Computed values

Calculations on PbGeCl2I2 [No. 166] with LDA yield a volume of 30 Å³/atom.
With PBE, we obtain for Hg5S2Se2Te [No. 21] a volume of 31 Å³/atom.